DFT results

Si dangling bond with three Si back-bonds in the presence of added SH, near the Si₂N₂O/Si(001) interface, depth in Si = 1.0 Å, relative to interface 2; HISS (remark: one site in one model; shallow levels aren't counted; a lower structure may be missing; its depth differs with its charge); stable charge state throughout the Si band gap: 0.00 e
interstitial O near the interface of Hf₀.₅Zr₀.₅O₂/SiO₂ on Si(001), 1.7 Å into the amorphous Hf0.5Zr0.5O2 from interface 2, the first interface of SiO2 with Hf0.5Zr0.5O2, bonded to 1 Si + 1 Zr at charge -2; DFT (r2SCAN) (remark: one site in one model; shallow levels aren't counted; the defect moves or rebonds away from this site); stable charge state throughout the Si band gap: -2 e
O vacancy near the interface of HfO2/SiO2 on Si(001) (model 2), a-SiO₂, 0.8 Å from interface 1 = upper Si(001) surface in contact with SiO₂; TASK (remark: one site in one model; shallow levels aren't counted); stable charge state throughout the Si band gap: 0.00 e
interstitial H near the interface of Al2O3 on Si(001), 6.3 Å into the amorphous Al2O3 from interface 1, the upper (001) face of Si against Al2O3, bonded to 1 O at charge +1, bonded to 2 Al at charge -1; hybrid DFT (HSE06) (remark: one site in one model; shallow levels aren't counted; includes a wider rearrangement of the stack); stable charge state throughout the Si band gap: 1 e
a Si dangling bond (backed by three O) with B in place of the Si near the interface of SiO2 on Si(001) (model 2), 2.6 Å into the amorphous SiO2 from interface 1; DFT (r2SCAN) (remark: one site in one model; shallow levels aren't counted); stable charge state throughout the Si band gap: 0.00 e